[RPBE//rev-vdW-DF2] the reaction Ir(MeCp)(cod)* → Ir(cod)* + (MeCp)* on Ir(111) precovered with 3.7 NH per nm², 1.61 nm² cell, cod: 1,5-cyclooctadiene (remark: the layer has a lower arrangement that the search missed; the barrier may be too high, as the path starts above the reactants' lowest state; the search may have missed a lower arrangement of the layer; the saddle is mainly another motion than the bond's breaking; it binds differently on the clean surface; the clean surface's value is doubtful): energy of the transition state less that on the clean surface, both relative to the gas = 0.59 eV
[RPBE//rev-vdW-DF2] the reaction NbF5* → NbF4* + F* on Si-terminated NbSi2(10-12) precovered with 13.7 F per nm², 1.53 nm² cell (remark: the surface itself rearranges; the layer rearranges into a higher form than its reference, and a lower one may exist; may include a further rebuilding of the surface; no saddle, and the path may rise further): energy of the proposed path's top relative to the gas-phase reactant = 4.59 eV
[LAK on r2SCAN geometries] amorphous InGaZnO4 of low density (4.75 g/cm³), O atom (bonded to 3 In and 1 Zn; to 1 In, 1 Ga and 1 Zn without the defect; 3.32 Å from the defect) at interstitial H (charge -1; as a hydroxyl; nearest metals Zn at 2.6 Å, Zn at 2.7 Å, In at 3.0 Å, Ga at 3.5 Å and In at 3.8 Å) (remark: such values missed their lab check; a learned potential made the glass; the structure isn't a minimum in HSE06; metals trap two of the electrons, and in HSE06 such forms are almost never as stable as charge +1; includes a lasting rearrangement of the glass): quadrupole coupling C_Q of ¹⁷O = 1.63 MHz
[r²SCAN] non-crystalline In–Ga–Zn oxide with [In]:[Ga]:[Zn] = 1:2:1, O atom (bonded to 3 Ga; to 3 Ga and 1 Zn without the defect; 3.59 Å from the defect) at an O vacancy with two H 2.2 and 4.7 Å away (charge +2; as one H on metal and a hydroxyl; the missing O was bonded to 2 In, 1 Ga and 1 Zn; the metals nearest to the vacant site are Zn at 2.0 Å, Ga at 2.1 Å, In at 2.5 Å, In at 2.9 Å and Ga at 3.2 Å) (remark: not checked against measurements; a learned potential made the glass; without the cell's charged background, about 0.2 eV higher per unit of positive charge; with the core hole its sign may differ): initial-state O 1s binding-energy shift (relative to its element's mean in the defect-free film) = 0.31 eV, initial-state O 1s binding-energy shift (relative to the same atom without the defect) = -0.30 eV
[rev-vdW-DF2] one Rh atom filling a monovacancy 4.1 Å beneath the Cu(111) surface: height of Rh above the clean surface's top atoms = -4.11 Å, displacement of Rh from the lattice site = 0.03 Å, distance from Rh to the nearest Cu = 2.57 Å, Bader charge of Rh = -0.38 e, largest displacement of a host atom = 0.05 Å
[r²SCAN] non-crystalline In–Ga–Zn oxide with [In]:[Ga]:[Zn] = 2:3:1, O atom (neighbours Ga at 1.96 Å (which has 5 O), Zn at 2.06 Å (5 O), In at 2.11 Å (5 O), In at 2.32 Å (5 O); 2.42 Å from the defect) at an O vacancy (charge +2; the missing O was bonded to 2 In, 1 Ga and 1 Zn; nearest metals In at 2.1 Å, Ga at 2.2 Å, In at 2.3 Å, Zn at 2.6 Å and In at 3.2 Å) (remark: such values missed their lab check; a learned potential made the glass; the sign means little, as η is near 1): quadrupole coupling C_Q of ¹⁷O = 2.23 MHz, field-gradient asymmetry η = 0.86
[DD-PBE0 on r2SCAN geometries] interstitial Co in amorphous MgSiO3, charge state 0, ground-state site in each structural model, averaged over models (remark: not checked against measurements; a learned potential made the glass; the glass settled further in some cells; this method may prefer other sites): solution energy (against a free Co atom) = -0.22 eV
[r2SCAN+rVV10] α-cristobalite SiO2(101) with 4.9 single silanols per nm², band of the Hf-O stretch of OH bonded to Hf (the highest in wavenumber of 3 such; one mode per cell) at the reacting site after the step O-Hf(C5H5)(OH)2* + H2O → O-Hf(OH)3* + CpH (earlier: HfCp(NMe2)3 binds at O-H and loses NMe2 as HNMe2, then H2O replaces the grafted group's NMe2 with OH, releasing HNMe2 (twice)), 1.6 nm² cell (remark: not checked against measurements; the product may have lower forms; less sure, as it couples to atoms that were held): infrared intensity (per cell, field normal to the surface) = 45 km/mol
[r2SCAN+rVV10 on rescaled r2SCAN geometries] tungsten disilicide [I4/mmm], F(i) defect, alternative low-energy configuration, F coordinated to 1 Si and 2 W, 1.04 Å from the closest Si site of the defect-free lattice (remark: not checked against measurements): relative energy (above r2SCAN's most stable site, which has F next to 1 Si and 1 W; without zero-point energy) = 0.09 eV
[HSE] a-Al2O3 on a-InGa3Zn2O8, O atom (bonded to 2 Al at 1.80 to 1.88 Å, 1 Ga at 1.86 Å and 1 Zn at 1.99 Å; 4.6 Å from the defect's centre; 0.1 Å into the amorphous Al2O3 from the interface) at an O vacancy (charge +2; 0.2 Å into the amorphous InGa3Zn2O8 from the interface) in a stack (remark: one small model of the interface; includes a wider rearrangement of the stack): intrinsic-atomic-orbital (IAO) charge of O (ground state) = -0.94 e
[rev-vdW-DF2] hydroxylated (001) face of monoclinic-phase HfO2 with bridge-bonded OH at an areal density of 7.6 nm⁻², band of the antisymmetric Hf-O stretch of O bonded to two Hf and Mo (mixed with the skeletal bend at Mo bonded to Cl and five O; skeletal bend at Hf bonded to seven O; one mode per cell) at the reacting site before the step O-H* + O-MoO2Cl* → (O)2MoO2* + HCl (earlier: MoO2Cl2 binds at O-H and loses Cl as HCl), 1.1 nm² supercell: mean length of the stretching bonds = 2.050 Å
[r2SCAN on r2SCAN+rVV10 geometries] bare Cu2O(111), C atom (in CH3; bonded to 3 H, and to Cu of the surface) of reacted Hf(MeCp)2Me(OMe) (split into C13H17HfO (on O) and CH3 (on Cu)), coverage 0.81 per nm² (remark: another termination may be more stable; the surface is metastable, as it has a lower form; includes a rearrangement of the slab; other products may be lower): Bader charge of C (ground state) = -0.26 e, Bader charge of C (with the core hole, counting its charge) = -1.14 e, adsorbate's gain of Bader electrons with the core hole (which overstates the charge transfer) = 0.41
[one-shot HSE06 on r2SCAN+rVV10 orbitals and geometries] freestanding (100)-oriented antipolar Pbca Hf0.5Zr0.5O2 thin film with a thickness of 6 cation layers, indexed with a = 10.0 Å, b = 5.2 Å, c = 5.1 Å, Hf and Zr on alternating planes, each surface with 1 × (2 Cl in place of one O) per 27 Å² (remark: not checked against measurements; the k-mesh can miss a band edge): ionisation energy (mean of both faces) = 8.41 eV, electron affinity (mean of both faces) = 3.94 eV, calculated band gap (counting any surface states) = 4.48 eV
[r²SCAN] wurtzite BeO [P63mc], vacancy of O, net spin 1 μB at charge -1 and 0 μB at charge -2 (remark: one charge is never the lowest (negative U); such values missed their lab check): emission width at 0 K (hole capture at charge -2) = 0.72 eV
[DD-RSH-CAM] silicon carbodiimide nitride [Aea2], Pt(C) defect: distance from the Pt atom to its nearest neighbour, N (charge -1) = 1.75 Å, displacement of the Pt atom from the lattice site (charge -1) = 0.50 Å, distance from the Pt atom to its nearest neighbour, N (charge -2) = 1.78 Å, displacement of the Pt atom from the lattice site (charge -2) = 0.58 Å, distance from the Pt atom to its nearest neighbour, N (charge -3) = 1.95 Å, displacement of the Pt atom from the lattice site (charge -3) = 0.83 Å
[HSE] zinc-blende InP [F-43m], interstitial P, net spin 0 μB at charge +1 and 1 μB at charge 0 (remark: from an extrapolated curve; such values missed their lab check): relaxation energy (charge 0, from the geometry of charge +1) = 0.98 eV
[r2SCAN+rVV10] clean InSb(110), reaction PH3(g) → PH2* + H* (dissociative adsorption; PH2 goes to the In atom and H to the Sb atom) at two bonded surface atoms (bare In and bare Sb), 1.80 nm² cell: P-In distance at the transition state (a bond that the reaction forms) = 2.58 Å, H-Sb distance at the transition state (a bond that the reaction forms) = 1.90 Å, P-H distance at the transition state (a bond that the reaction breaks) = 1.89 Å, lower bound on the transition state's imaginary frequency = 756 cm-1
[HSE06-D3(BJ)//r2SCAN+rVV10] hydroxylated α-Al2O3(0001) surface bearing 15.3 bridging OH per nm², reaction O-Zr(NMe2)3* + H2O → O-Zr(NMe2)2(OH)* + HNMe2 (co-reactant's ligand exchange; following O-H* + Zr(NMe2)4 → O-Zr(NMe2)3* + HNMe2; the grafted Zr is bonded to one O and two OH of the surface), 1.37 nm² surface cell (remark: not checked against measurements): adsorption energy before reaction (negative if bound) = -0.68 eV, reaction energy (from the separated reactants to the separated products) = -0.44 eV, reaction energy (from the separated reactants to the separated products, at the best site found) = -0.77 eV, reaction energy (from the separated reactants to the adsorbed products, before desorption) = -0.65 eV, desorption energy of the gaseous product = 0.21 eV
[RPBE on r2SCAN geometries] nickel monoaluminide [Pm-3m], vacancy-mediated Cr diffusion, substitutional on the Ni site, paired with a Ni vacancy, chemical potentials limited by the elemental phases or spontaneous vacancy formation, competing compounds neglected (remark: the same calculation in r2SCAN missed its lab check; an upper bound; diffusion in real samples may be far faster): activation energy of diffusion with equilibrium vacancies (Ni-rich) = 3.43 eV, activation energy of diffusion with equilibrium vacancies (Al-rich) = 2.39 eV
[optB86b-vdW on r2SCAN geometries] rhodium aluminide [Pm-3m], Cr in solid solution, Δμ_i ≤ 0 and vacancy E_f ≥ 0 as the only bounds on the rich limits, no limits from other compounds (remark: the same calculation in r2SCAN missed its lab check): equilibrium activation energy of diffusion by Al vacancies, from its most stable site (Rh-rich) = 2.88 eV, equilibrium activation energy of diffusion by Al vacancies, from its most stable site (Al-rich) = 5.93 eV
[r²SCAN] tungsten carbide [P-6m2], Os(C) defect (remark: not checked against measurements): solution energy (against bulk Os and diamond) = 8.62 eV
[r2SCAN ΔSCF on r2SCAN+rVV10 geometries] unpassivated silicon (100) in the p(2×2) tilted-dimer structure, Si atom (in C8H21N2Si; bonded to H and 2 N, and to Si of the surface) of reacted SiH2(NHtBu)2 (split into C8H21N2Si (on Si) and H (on Si)), 0.42 nm⁻² coverage (remark: its lab check passed, but had no case like this; other products may be lower): core-level Si 2p3/2 binding energy (from the vacuum level of the adsorbate-free surface, calibrated to one measured line) = 106.21 eV, core-level Si 2p3/2 binding-energy shift (relative to the substrate's own line) = 1.96 eV, initial-state part of the Si 2p3/2 shift (relative to the substrate's own line) = 1.03 eV, final-state (screening) part of the Si 2p3/2 shift (relative to the substrate's own line) = 0.93 eV
[harmonic transition-state theory on RPBE//rev-vdW-DF2] elementary step CH3OH* → CH3O* + H* on CO-covered Mo(110) with 12.5 preadsorbed CO per nm², 1.12 nm² surface supercell: log10 of the backward rate constant in s⁻¹ (300 °C, per site at unit coverages) = 3.6
[r2SCAN+rVV10//rev-vdW-DF2] the reaction 3 WOF4(g) + 3/2 CH3CH(CH3)OH(g) → W(s) + 2 WF6(g) + 9/2 CO(g) + 6 H2(g) (remark: this method missed its lab check, putting depositions too far uphill): electronic reaction energy = 10.65 eV, reaction free energy with each gas at 1 bar (200 °C) = 4.30 eV, reaction free energy with each gas at 1 bar (300 °C) = 3.27 eV, reaction free energy with each gas at 1 bar (400 °C) = 2.24 eV